* CH3N* on Ru(10-11): rev-vdW-DF2 shortest bond from adsorbate N to surface Ru 2.02 Å, C-H bond length within the adsorbate 1.10 Å, C-N bond length within the adsorbate 1.46 Å